Simulation summary

When calcium gallium oxide (Ca4Ga6O13) [I-43m, #217] (lattice parameters set to Ca4Al6O13 values) is calculated with mBJ, the theoretical energy band gap is 5.99 eV.
We ran DFT-PBEsol on intermetallic CrPt4 [I4/m, #87] (remark: not the ground state) and found that its bulk modulus K is 261 GPa.
We ran SevenNet-l3i5 (machine-learned potential) on zinc tin oxide (Zn6SnO8) [Fm-3m, #225] (remark: without LO-TO splitting) and found that its top zone-centre optical mode is 543 cm^-1.
When Sr2KNSe [P4/mmm, #123] is calculated with DFT-PBEsol, the frequency of the lowest Γ-point optical mode (negative values denote imaginary frequencies) is -56.53 cm^-1, the reflectance R at λ = 589 nm is 19.26 %, the 589 nm refractive index is 2.440, the k (589 nm) is 0.505, the 193 nm refractive index is 1.237 and the k (193 nm) is 1.242.